Task: estimate the PBE result for AgMgAsS₃ (Cc).
Answer: mean distance from the Mg site to its 4 nearest neighbours 2.489 Å

Task: estimate the MACE-MPA-0 (machine-learned potential) result for MoMn5Ir2 (Amm2) (+0.8% biaxial strain in the (010) plane).
Answer: energy relative to the unstrained cell 1.225 meV/atom and mean in-plane stress, positive in tension 1.868 GPa

Task: estimate the PBEsol result for Li₅TaO₅ (C2/m).
Answer: volume 9.6 Å³ per atom

Q: What does r2SCAN give for Ag₆ZnSn (Pmm2)?
A: The energy of formation is 0.02 eV per atom.

Task: estimate the MACE-MPA-0 (machine-learned potential) result for ordered Sc₀.₅Al₀.₅N (R3̄m) (+3.6% biaxial strain in the (10-10) plane, other dimensions held).
Answer: energy relative to the unstrained cell 40.13 meV/atom and mean in-plane stress, positive in tension 16.43 GPa

Q: What does PBE give for a sheet of BaPbSn2F8 (+3% biaxial strain in its plane)?
A: The energy relative to the unstrained cell is 7.757 meV/atom and the mean in-plane stress, positive in tension is 1.600 N/m.

Task: estimate the PBE result for ordered Hg₀.₂₅Zn₀.₇₅S (P3m1) (+1.5% biaxial strain in the (0001) plane).
Answer: strain normal to the (0001) plane -0.940 %

Q: What does PBEsol give for GaAl2Sb2As (P3m1)?
A: The energy of formation is -0.15 eV per atom.